formula  space group  method  remark  enthalpy of mixing ΔH$_{mix}$ from the Immm end members YSc$_4$N$_5$ and YAl$_4$N$_5$ [meV/atom]
YSc2Al2N5  Immm  PBEsol  doubtful: the cell and its end members may not have kept one structure  106.2